Computed values

According to r2SCAN+rVV10, the reaction Al(CH3)3(g) → Al(CH3)2* + CH3* (dissociative adsorption; Al(CH3)2 goes to the P atom and CH3 to the Ga atom) at the two atoms of one dimer (bare Ga and bare P) on clean GaP(001)-(2×4) with surface heterodimers (2.36 nm² surface cell) has a ZPE shift of the initial-state adsorption energy (before reaction) of 0.07 eV and a zero-point vibrational contribution to the energy of reaction, with the separated reactants as the zero of energy and the product as the final state of 0.05 eV.
According to r2SCAN+rVV10, the reaction Ga(CH3)3(g) → Ga(CH3)2* + CH3* (dissociative adsorption; Ga(CH3)2 goes to the As atom and CH3 to the Ga atom) at two bonded surface atoms (bare Ga and bare As) on unpassivated clean In0.5Ga0.5As(110) surface (1.46 nm² surface cell) (remark: one random arrangement of the alloy) has a ZPE shift of the initial-state adsorption energy (before reaction) of 0.05 eV and a zero-point vibrational contribution to the energy of reaction, with the separated reactants as the zero of energy and the product as the final state of 0.05 eV.
According to r2SCAN+rVV10, the reaction O-H* + InCl3 → O-InCl2* + HCl (first ligand exchange) on hydroxylated bixbyite In2O3(111) with 3.4 bridging OH/nm² (1.78 nm² surface cell) has a ZPE shift of the initial-state adsorption energy (before reaction) of 0.04 eV and a ZPE(separated products) − ZPE(separated reactants) of -0.10 eV.
According to r2SCAN+rVV10, the reaction N-H* + SiH2Cl2 → N-SiH2Cl* + HCl (first ligand exchange) on Si(100)-(2×1), with one NH2 and one H on each dimer, and every NH2 on the same side of the row (1.18 nm² cell) has a ZPE shift of the initial-state adsorption energy (before reaction) of 0.04 eV.
According to r2SCAN+rVV10, the ligand transfer F* + CCl4 → Cl* + CFCl3, which hands Cl to a top La atom (originally bonded to 9 F) on LaF3(0001) (1.33 nm² cell) has a zero-point energy change upon adsorption prior to reaction of 0.02 eV.